- gas-phase dissociation SiMe2(iPr) → SiMe2 + iPr: r2SCAN-D4//ωB97X-D3(BJ) (remark: not checked against measurements) bond dissociation energy at 0 K 2.41 eV
- gaseous Mo(NtBu)2Br⁻, singlet, anion of: bromobis(tert-butylimido)molybdenum: r2SCAN-D4//ωB97X-D3(BJ) electronic energy of the triplet relative to the singlet 0.13 eV
- thermal ALD of Al3Ta on Al-terminated Al3Ta(110) from TaBr5, then AlI3, then H2, doses: 10 Pa for 2 s then 100 Pa for 10 s then 100 Pa for 10 s, with 5 s purges: a mean-field microkinetic model on r2SCAN+rVV10//rev-vdW-DF2 (worse than guessing on published processes) (remark: this model missed its lab check; saturation is unsure, as dense layers rebuild the surface; no growth of Al3Ta; that may be false, as this functional puts deposition too far uphill) net Al growth per cycle (300 °C) 0.00 atoms/nm², net Ta growth per cycle (300 °C) 0.00 atoms/nm², net Al growth per cycle (400 °C) 0.00 atoms/nm², net Ta growth per cycle (400 °C) 0.00 atoms/nm²
- NiSi (nickel monosilicide) (Pnma), B_i: r2SCAN + defect scattering theory (remark: not checked against measurements) residual resistivity in the dilute limit (averaged over directions) 11.6 μΩ cm per at.%, residual resistivity in the dilute limit (along a) 9.12 μΩ cm per at.%, residual resistivity in the dilute limit (along b) 12.2 μΩ cm per at.%, residual resistivity in the dilute limit (along c) 13.6 μΩ cm per at.%
- dissociation of adsorbed HF into F* and H* on Ir(211) at a F precoverage of 14.6 nm⁻², 1.09 nm² cell: harmonic transition-state theory on rev-vdW-DF2 (remark: this method missed its lab check on clean surfaces' barriers; an adsorbed state may be short-lived; the layer has a lower arrangement that the search missed; the layer rearranges into a higher form than its reference, and a lower one may exist; only an estimate, as no saddle converged) log10 of the forward rate constant in s⁻¹ (200 °C) -4.0, log10 of the forward rate constant in s⁻¹ (300 °C) -1.4, log10 of the forward rate constant in s⁻¹ (400 °C) 0.4
- a single Ru adatom on Ta(110) with Zn in a quarter of its top layer: r2SCAN+rVV10 (remark: the added element's arrangement is assumed) energy change on exchange with a surface atom -1.281 eV
- process NOI(g) + e⁻ → NI(g) + O⁺(g) + 2e⁻: ωB97M-V//ωB97X-D3(BJ) (remark: not checked against measurements) thermochemical threshold energy at 0 K 19.22 eV
- BaPt2 (Fd-3m), r2SCAN structure: PBEsol + Boltzmann transport with a constant mean free path (remark: the same calculation in r2SCAN missed its lab check; the mean Hall coefficient's sign depends on the scattering that is assumed) ordinary weak-field Hall coefficient at 295 K (negative if electron-like) -4.06 ×10⁻¹⁰ m³/C
- gaseous VMe3, name: trimethylvanadium: B2GP-PLYP-D3(BJ)//ωB97X-D3(BJ) (remark: not checked against measurements; spin-contaminated) vertical ionization energy 8.16 eV
- an extra B atom in amorphous Ta36Si14N50, relaxed from the largest voids, mean over sites: PBEsol on r2SCAN geometries (remark: not checked against measurements; a learned potential made the glass; the glass settled further at some sites) solution energy (against bulk B) -0.23 eV
- isolated neutral Br–La atom pair, lowest electronic state found, relative to the separate atoms: scalar-relativistic Hartree-Fock (remark: not checked against measurements) interaction energy (0.7 Å apart) 959.1 eV, interaction energy (0.8 Å apart) 582.4 eV, interaction energy (0.9 Å apart) 371.8 eV, interaction energy (1 Å apart) 249.2 eV, interaction energy (1.1 Å apart) 171.6 eV, interaction energy (1.2 Å apart) 119.7 eV
- amorphous-phase Ga2O3, O atom (bonded to 3 Ga at 1.87 to 1.88 Å), defect-free, quenched sample 4: r2SCAN with semicore states (remark: such values missed their lab check; a learned potential made the glass) quadrupole coupling C_Q of ¹⁷O 6.24 MHz
- metal-insulator-metal stack (amorphous HfO2, TaN(001) electrodes), model's 38 N atoms bonded to six Ta in the electrode in a stack: PBEsol on r2SCAN geometries (remark: atoms' shifts narrowly missed their lab check; one small model of the interface) mean initial-state N 1s binding-energy shift (relative to the mean line inside the electrode) 0.12 eV, lowest initial-state N 1s binding-energy shift (relative to the mean line inside the electrode) -0.25 eV, highest initial-state N 1s binding-energy shift (relative to the mean line inside the electrode) 0.35 eV
- amorphous Ga-Zn oxide (Ga:Zn = 1:5), Ga atom (neighbours O at 1.82, 1.85 and 1.86 Å; nearest metal Ga at 2.90 Å; 2.0 Å from the defect) with the most spin in its sphere at an O vacancy (charge +1; the missing O was bonded to 2 Ga and 1 Zn; nearest metals Ga at 1.8 Å, Ga at 2.0 Å, Zn at 2.6 Å, Zn at 3.0 Å and Zn at 3.4 Å): LAK on r2SCAN geometries (remark: not checked against measurements; a learned potential made the glass; the isotropic part lacks core polarization; this form is never the stable one in HSE06) isotropic ⁶⁹Ga hyperfine coupling 794 MHz, principal ⁶⁹Ga hyperfine value (smallest in size) 738 MHz, principal ⁶⁹Ga hyperfine value (middle in size) 740 MHz, principal ⁶⁹Ga hyperfine value (largest in size) 904 MHz
- the gas-phase reaction InEt2(hmds) + H2O → InEt(hmds)(OH) + C2H6, hmds: bis(trimethylsilyl)amido: CCSD(T)//PBE0-D3(BJ) (remark: not checked against measurements; the barrier from the reactants' complex may be much higher) activation enthalpy at 298 K (one step, from separated reactants) 58.0 kJ/mol
- an isolated pair of neutral N and Pd atoms, lowest electronic state found, relative to the separate atoms: scalar-relativistic MP2 (remark: not checked against measurements) interaction energy (1.6 Å apart) -1.308 eV
- O-site N dopant in amorphous InGaZnO (In/Ga/Zn = 1/2/1), at an O site originally bonded to Ga at 1.84 Å, Zn at 1.88 Å, Ga at 1.88 Å, Fermi level at the conduction band minimum, against ½N2 and ½O2: r²SCAN (remark: a learned potential made the glass; not checked against measurements, and a related check on crystals missed; one site in one model; may include the glass's own relaxation) formation energy (charge +1) 4.42 eV, formation energy (charge -1) 3.69 eV
- ZnInGaO4 (indium gallium zinc oxide) (R3m), Mg_Ga, ordered model, charge -1, no free-carrier scattering, 1e20 defects/cm³: HSE06 (partly with r2SCAN force constants) + T-matrix and Boltzmann transport (remark: the same calculation in r2SCAN missed its lab check on dopants that give free carriers; the real, disordered material conducts heat much less well) mean phonon-defect scattering rate from the mass change alone (0.5 THz) 0.0022 ns⁻¹, mean phonon-defect scattering rate from the mass change alone (1 THz) 0.034 ns⁻¹, mean phonon-defect scattering rate from the mass change alone (1.5 THz) 0.17 ns⁻¹, mean phonon-defect scattering rate from the mass change alone (2 THz) 0.47 ns⁻¹, mean phonon-defect scattering rate from the mass change alone (3 THz) 0.70 ns⁻¹, mean phonon-defect scattering rate from the mass change alone (4 THz) 3.0 ns⁻¹
- elementary step RhCl(PF3)2* + Si* → Rh(PF3)2* + SiCl* on Rh(211): rev-vdW-DF2 (remark: this method puts whole depositions too far uphill; a bond is so stretched that an adsorbate may be little more than its pieces) reaction energy (each species adsorbed separately) -0.18 eV
- gaseous GeCpCl3, name: trichloro(cyclopentadienyl)germane: ωB97X-D3(BJ) Hirshfeld charge on the Ge atom 0.42 e, Hirshfeld charge on the cyclopentadienyl ligand -0.01 e, least positive Hirshfeld charge on one Cl atom -0.14 e, most positive Hirshfeld charge on one Cl atom -0.13 e
- the reaction SiH2CH3* → SiHCH3* + H* on Co/Si-terminated CoSi2(110): RPBE//rev-vdW-DF2 activation barrier from the adsorbed reactant 0.18 eV
- a Si vacancy near the interface of SiO2 on Si(001) under 1.5% biaxial tension, 2.1 Å into the Si from interface 1, at a site bonded to 4 Si: TASK (remark: one site in one model; one charge is only metastable; the defect moves or rebonds away from this site; includes a wider rearrangement of the stack; the same calculation in HSE06 missed its lab check) transition level above valence band of Si (+2/+1) -0.13 eV, transition level above valence band of Si (+2/0) -0.16 eV, transition level above valence band of Si (+1/0) -0.20 eV
- wurtzite Al0.75Sc0.25N with La on 16.7% of the cation sites, (0001) film at +3% biaxial strain, one quasi-random Al28Sc12La8N48 cell: GGA-PBEsol (remark: the same calculation in r2SCAN+rVV10 missed its lab check) electromechanical coupling kt² 26.0 %
- 4L WSe2 (AbA/BcB/CaC/AbA), sites lettered from the bottom, anions in capitals, doped by two symmetric gates, carriers at 300 K, atoms held fixed, steps are vacuum above minus below, each extrapolated to the plane midway between the outermost atoms: rev-vdW-DF2 (remark: the same calculation in r2SCAN+rVV10 missed its lab check) electrostatic potential step with 3×10¹³ holes per cm² -39.6 mV, electrostatic potential step with 1×10¹³ holes per cm² -105.9 mV, electrostatic potential step with 0.3×10¹³ holes per cm² -142.2 mV, electrostatic potential step with no carriers -160.5 mV, electrostatic potential step with 0.3×10¹³ electrons per cm² -140.0 mV, electrostatic potential step with 1×10¹³ electrons per cm² -100.2 mV